Computed values

## surface reaction AlHI_ads → AlH_ads + I_ads on NiAl(110), Al/Ni termination
rev-vdW-DF2 results
remark: this method missed its lab check
transition-state energy relative to the adsorbed reactant: 0.20 eV

## SiH3SiH2(ads) on Si-terminated t-MoSi2(112) (Mo precoverage = 19.4 nm⁻²), 1.24 nm² cell
optB88-vdW//rev-vdW-DF2 results
remark: the same calculation in rev-vdW-DF2 missed its lab check on clean surfaces; a pose with a barely broken bond is lower; an adsorbed state may be short-lived
E_form using SiH4 gas and H2 gas as references: -3.22 eV
change in adsorption energy relative to the clean surface (positive = weaker binding): -2.28 eV

## trifluoroacetylacetone (enol) adsorbed on amorphous HfO2 with 6.7 OH per nm², coverage 0.84 per nm², reacted: split into C5H4O2F3 (on Hf) and H (on O), 1 O-H bond opened
rev-vdW-DF2//r2SCAN+rVV10 results
remark: not checked against measurements; one small patch, and a learned potential made the glass; other products may be lower
reactive chemisorption energy, gas-phase reference (negative = exothermic): -1.68 eV

## a-SiO2 (4.1 OH/nm²), reaction [C2H3O2]* + Ru(cymene)(chd) → [C2H3O2]Ru(cymene)* + chd (Ru(cymene)(chd) = (1,3-cyclohexadiene)(p-cymene)ruthenium) at a full inhibitor layer of acetic acid (bound by AcOH + OH* → C2H3O2* + H2O; 3.4 per nm²), less one molecule per cell,, 1.45 nm² cell, gas at 10 Pa
transition-state theory on optB88-vdW//r2SCAN+rVV10 results
remark: not checked against measurements; from a constrained structure, not a true saddle; one patch of a glass that a learned potential made; the slab has a lower form; the true top may be higher; with estimated vibrations
log10[k(250 °C)/s⁻¹] for the adsorbed precursor state reacting: -15.7

## bare Ir(111) slab, surface Ir atom (bonded to 9 Ir, and to B of the adsorbate; 0.1 Å above the adsorbate-free surface's top heavy atom) beside intact adsorbed BCl3, coverage 0.98 per nm²
RPBE ΔSCF on r2SCAN+rVV10 geometries results
remark: its lab check passed, but had no case like this; at best metastable, as a reacted form is lower
Ir 4f7/2 binding energy (referenced to the Fermi level, calibrated to one measured line): 60.38 eV
Ir 4f7/2 binding energy shift relative to the substrate peak: -0.43 eV

## tetragonal (P42/nmc) ZrO2 with Co on 3.12% of the cation sites and compensating vacancies on 1.56% of the O sites, stress-free, one quasi-random Zr31CoO63 cell
HSE06 results
remark: not checked against measurements
theoretical band gap (counting any defect levels): 4.63 eV

## double Se vacancy on adjacent sites of one atomic plane in an isolated puckered GeSe monolayer
HSE06 results
remark: such values missed their lab check
(2+/+) thermodynamic transition level above the valence band edge: -0.27 eV
(2+/+) thermodynamic transition level below the conduction band edge: 2.18 eV
ε(+2/+1) vs. vacuum: -5.39 eV
(-/2-) thermodynamic transition level above the valence band edge: 1.66 eV
(-/2-) thermodynamic transition level below the conduction band edge: 0.25 eV
ε(-1/-2) vs. vacuum: -3.45 eV

## formation of the Zr(SH)2⁺/SH⁻ ion pair in electron collisions with free Zr(SH)3 molecules
r2SCAN-D4//ωB97X-D3(BJ) results
remark: not checked against measurements
minimum energy thermochemically required for the reaction at 0 K: 8.53 eV

## low-density amorphous structure of InGaZnO4 at 5.24 grams per cubic centimetre, O atom (bonded to 1 In and 2 Ga at 1.85 to 2.24 Å), defect-free, quenched sample 7
LAK on r2SCAN geometries results
remark: such values missed their lab check; a learned potential made the glass
oxygen-17 quadrupolar coupling C_Q: 4.81 MHz

## the gas-phase ion-pair formation e⁻ + ZrOBr → ZrO⁺ + Br⁻ + e⁻
CCSD(T)//ωB97X-D3(BJ) results
remark: not checked against measurements; some of this molecule's thresholds have a large triples correction
minimum energy thermochemically required for the reaction at 0 K: 7.70 eV

## amorphous In-Ga-Zn oxide (In:Ga:Zn = 1:2:1), Ga atom (bonded to 5 O; 3.40 Å from the defect) at an O vacancy (charge +2; the missing O was bonded to 1 In and 2 Ga; nearest metals In at 1.8 Å, Ga at 2.1 Å, Ga at 2.9 Å, Zn at 3.2 Å and Ga at 3.3 Å)
r²SCAN results
remark: such values missed their lab check; a learned potential made the glass
gallium-71 quadrupolar coupling C_Q: 10.0 MHz
EFG tensor asymmetry: 0.79

## elementary step BCl(ads) + H(ads) → HCl(ads) + B(ads) on Rh(211)
harmonic transition-state theory on RPBE//rev-vdW-DF2 results
remark: freeing the products takes more than this barrier; probably too high; only an estimate, as no saddle converged; a reactant or product has no intact minimum
log₁₀(k1/s⁻¹), forward step, per site with θ = 1 for each adsorbed reactant, T = 200 °C: 2.6
log₁₀(k1/s⁻¹), forward step, per site with θ = 1 for each adsorbed reactant, T = 300 °C: 4.7
log₁₀(k1/s⁻¹), forward step, per site with θ = 1 for each adsorbed reactant, T = 400 °C: 6.2

## e + FeCl2(CO)4 → Cl + FeCl(CO)4+ + 2e (dissociative ionization, gas phase)
r2SCAN-D4//ωB97X-D3(BJ) results
remark: not checked against measurements; a ground state's spin is unsure
minimum energy thermochemically required for the reaction at 0 K: 10.73 eV

## amorphous In-Ga-Zn oxide (In:Ga:Zn = 3:1:1), O atom (neighbours Ga at 1.84 Å (which has 3 O), In at 2.13 Å (5 O), In at 2.41 Å (6 O); 3.22 Å from the defect) at an O vacancy (charge +1; the missing O was bonded to 2 In, 1 Ga and 1 Zn; nearest metals Ga at 1.9 Å, In at 2.4 Å, In at 2.5 Å, Zn at 2.5 Å and In at 3.6 Å)
r²SCAN results
remark: a learned potential made the glass; it may ionize in a larger cell; this form is never the stable one in HSE06
s contribution to the local spin moment in the PAW sphere: 0.006 electrons
p-orbital spin population in the atom's PAW sphere: 0.023 electrons

## N vacancy near the interface of Si3N4 on polar Al0.25Ga0.75N surfaces, 2.3 Å into the amorphous Si3N4 from interface 2, the N face, (000-1), of Al0.25Ga0.75N against Si3N4, at a site bonded to 3 Si
HISS results
remark: one site in one model; includes a wider rearrangement of the stack; the defect moves or rebonds away from this site; not converged with the cell's size; the same calculation in HSE06 missed its lab check
Fermi level position above the Al0.25Ga0.75N VBM where the stable charge state changes between +3 and -1: 3.40 eV

## aq. reaction producing SiF3(GeH3) + GeH4 from HF + SiF2(GeH3)2, undissociated molecules at 1 mol/L in pure water, no explicit solvent
r2SCAN-D4/SMD//B3LYP-D4 results
remark: checked against only a few measurements; the continuum hydrates HF too weakly
ΔG_rxn at 25 °C: -139.1 kJ mol⁻¹

## W at the Ru(0001)/TiN(111) coincidence interface with N-terminated TiN, one solute atom per 1.01 nm², matched at 16:13 surface cells, rotated by 13.9°, TiN strained by 0.3% and 0.3%
RPBE results
remark: not checked against measurements; an idealized interface, with no sites tried inside the TiN
lowest segregation energy, referenced to a substitutional site in bulk Ru (negative values favour segregation): -0.85 eV

## alpha-germanium, Te(Ge) defect, at the measured lattice, charge +2
r²SCAN results
mean Bader charge per atom for 4 Ge atoms lying 2.7 Å from the defect center: 0.09 e
mean Bader charge per atom for 12 Ge atoms lying 4.1 Å from the defect center: 0.01 e

## gas-phase reaction GeCl3(O2CH) → GeHCl3 + CO2
transition-state theory on ωB97M-V//PBE0-D3(BJ) results
remark: not checked against measurements
log10(k∞/s⁻¹) at 200 °C: -10.1
log10(k∞/s⁻¹) at 300 °C: -6.0
log10(k∞/s⁻¹) at 400 °C: -3.2

## exchange reaction SiCl4(g) + AlH(CH3)2(g) → SiHCl3(g) + Al(CH3)2Cl(g)
ωB97M-V//ωB97X-D3(BJ) results
remark: not checked against measurements
enthalpy of the singlet transition state for step 2 of 2 relative to the separated reactants at 298 K: -3.8 kJ mol⁻¹

## oxidation of the Si–H bond in the silicon cluster model SiH2(SiH3)–H by aqueous H2O2, 3 further explicit waters, etchant at 1 mol/L, one-step oxidation
r2SCAN-D4/SMD//B3LYP-D4 results
remark: this method missed its lab check
complexation free energy at 25 °C (reactant complex minus separated reactants): 29.0 kJ mol⁻¹
free-energy barrier from the separated reactants for formation of the Si–O and H–O bonds with cleavage of the Si–H and O–O bonds at 25 °C: 103.8 kJ mol⁻¹
relative Gibbs energy of the post-reaction complex (25 °C, separated reactants as zero): -389.9 kJ mol⁻¹

## β-Si3N4(0001) with a mixed termination of 6.0 NH2 nm⁻² and 6.0 NH nm⁻², etch step (*N)2(*NH)SiCl + HF(g) + H2O(g) → (*N)2(*NH)SiF + HCl(g) + H2O(g) (HF replacing Cl, with H2O as the proton's relay), 1.50 nm² cell
transition-state theory on RPBE//r2SCAN+rVV10 results
remark: r2SCAN+rVV10 missed its lab check on barriers
log10 of the rate constant in s⁻¹ for reaction from the adsorbed state at 25 °C: -11.3
log10 of the rate constant in s⁻¹ for reaction from the adsorbed state at 250 °C: -0.8
log10 of the rate constant in s⁻¹ for reaction from the adsorbed state at 600 °C: 4.8

## clean Si(100)-p(2×2) with buckled dimers, O atom (in C5MoO5; bonded to C; O-C 1.15 Å; one of 3 alike) of reacted Mo(CO)6 (split into C5MoO5 (on Si) and CO (on Si)), coverage 0.85 per nm²
r2SCAN on r2SCAN+rVV10 geometries results
remark: other products may be lower
initial-state Bader charge of O (no core hole): -1.17 e
final-state Bader charge of O, including the core-hole charge: -0.71 e
Bader electrons gained by the adsorbate upon core-hole creation (overestimates the charge transfer): 0.29
spread of the O 1s initial-state shifts across like atoms (highest minus lowest): 0.33 eV

## interstitially incorporated Be in amorphous W2N, relaxed from the largest voids, mean over sites
PBEsol on r2SCAN geometries results
remark: not checked against measurements; a learned potential made the glass; the glass settled further at some sites
dissolution energy relative to bulk Be: -0.57 eV